formula	case	method	remark	Rh 3d5/2 binding energy (referenced to the Fermi level, calibrated to one measured line) [eV]	ΔBE(Rh 3d5/2) vs. the substrate peak [eV]	initial-state term of ΔE_B(Rh 3d5/2) relative to the substrate line [eV]	final-state relaxation term in BE(Rh 3d5/2) − BE(substrate Rh 3d5/2) [eV]
bare Rh(111) surface	surface Rh atom (bonded to 9 Rh, and to Ru of the adsorbate; level with the adsorbate-free surface's top heavy atom; one of 3 alike) beside reacted RuCp2 (split into C5H5Ru (on Rh) and C5H5 (on Rh)), adsorption density 1.01 nm⁻²	r²SCAN ΔSCF on r²SCAN+rVV10 geometries	its lab check passed, but had no case like this; other products may be lower	307.05	-0.17	-0.22	0.05